Computed values

[LDA] orthorhombic nickel monogermanide (No. 62), (0 1 0) facet, t_film = 6.9 Å: work function = 4.83 eV
[PET-OMat-S (machine-learned potential)] NiCuCo3 (No. 8): volume = 11.0 Å³/atom
[r2SCAN+rVV10] CuZr2Ge4 (No. 63), Si atom occupying a Ge lattice site (SiGe) (site 3 of 4), doped with 6.25% silicon: density of states within about 0.4 eV of the Fermi level = 0.300 states/eV per atom
[r2SCAN+SOC] Nb2TaHfS8, atomically thin sheet: work function = 5.63 eV
[HSE] Hg4SiSe6 (Cc): lattice constant a = 13.05 Å, lattice constant b = 7.531 Å, lattice constant c = 13.01 Å
[SevenNet-0 (machine-learned potential)] KCsSSe (No. 156): shear modulus (Hill average) = 6.56 GPa, Young's modulus (Hill average) = 17.04 GPa, elastic constant C11 = 24.68 GPa, elastic constant C12 = 13.97 GPa, elastic constant C13 = 8.67 GPa, elastic constant C33 = 18.51 GPa
[r²SCAN] InAlScYN4 (No. 10), neutral antisite Y on the Sc sublattice (YSc), 32-site supercell: mean outward shift of the defect site's first shell of neighbours = 0.067 Å, largest shift of a host atom = 0.077 Å
[LDA] Fe3Te4 (No. 148), S atom occupying a Te lattice site (STe) (3-fold site), sublattice concentration 1/16: density of states within about 0.4 eV of the Fermi level = 0.870 states/eV per atom, spin polarisation near the Fermi level = 6.37 %, net spin moment of the cell = 20.51 μB, largest spin moment on one atom = 1.901 μB
[HISS] Rh3Pu (No. 221), (1 1 1) facet, t_film = 6.8 Å: calculated band gap = 0.00 eV [expt.: bulk Rh3Pu (AuCu3 type, Pm-3m): band gap = 0 eV (metallic, no gap)]
[GGA-PBEsol] triiron aluminide (No. 225), Mo atom occupying an Al lattice site (MoAl), sublattice concentration 1/8 (remark: doubtful): density of states within about 0.4 eV of the Fermi level = 0.995 states/eV per atom, spin polarisation near the Fermi level = -16.87 %, net spin moment of the cell = 44.53 μB, largest spin moment on one atom = 2.440 μB
[HISS] Ta5Sb4 (No. 87): density of states within about 0.2 eV of the Fermi level = 0.330 states/eV per atom
[GGA-PBEsol] Cu5NiPt2 (No. 160), (11-20) facet, t_film = 6.6 Å: surface energy = 2.09 J/m2
[HISS] AuCaBa3 (No. 166): density of states within about 0.4 eV of the Fermi level = 1.104 states/eV per atom
[rVV10] Mo3WSe8 (No. 44), neutral Mo self-interstitial (Mo(i)), 24-atom simulation cell, with respect to the elemental phases (remark: doubtful: the cells may differ in a second way, such as a distortion that only some of them made, so their differences needn't come from the stated change): formation energy = 3.32 eV
[HSE] CrNaSe2 (No. 160): calculated band gap = 1.34 eV
[GGA-PBEsol] barium diazide (No. 11), (0 1 0) facet, t_film = 10.8 Å: ionization potential = 5.29 eV
[HSE06+D3(BJ)] Ga3InTeSe3 (No. 156), neutral antisite In on the Te sublattice (InTe), 32-atom simulation cell, with respect to the elemental phases (remark: doubtful: it includes the strain energy of another functional's geometry): formation energy = 2.95 eV
[r²SCAN] Co3Ni (Pm-3m), (111) surface, 8.0 Å film: density of states within about 0.2 eV of the Fermi level = 0.878 states/eV per atom, largest spin moment on one atom = 2.017 μB
[MS-B86bl] Pd5ScS (No. 123), neutral missing S atom (VS), 28-atom simulation cell, with respect to the elemental phases (remark: doubtful: it includes the strain energy of another functional's geometry): formation energy = 1.09 eV
[r²SCAN] Ba2Au4Sn3Sb (C222), Ag substituting for Au (site 1 of 3), 1 in 12: substitution energy = 0.46 eV
[HSE] wurtzite gallium(III) arsenide (No. 186), Ta atom occupying a Ga lattice site (TaGa), sublattice concentration 1/24: substitution energy = 2.36 eV
[GGA-PBEsol] Ga2PBi (No. 122), (1 1 0) facet, t_film = 10.4 Å: calculated smallest direct gap = 0.626 eV
[r²SCAN] Mn2CoAl (P4mm): lattice constant a = 2.948 Å, lattice constant c = 5.937 Å, density = 6.300 g/cm³, mean distance to the nearest neighbour = 2.517 Å, shortest distance between two atoms = 2.471 Å
[LMBJ] Ga2PAs (No. 146), Hg atom occupying a Ga lattice site (HgGa) (site 3 of 4), doped with 12.5% mercury: calculated gap between filled and empty levels = 0.000 eV